Ir2 Ta3 in P4/mmm, tetragonal; DFT-PBEsol; density of states N(E) averaged over approximately EF ± 0.2 eV 0.835 states/eV per atom
Ga1 La1 Zn1 in P63/mmc, hexagonal; DFT-PBEsol; density of states N(E) averaged over approximately EF ± 0.2 eV 0.762 states/eV per atom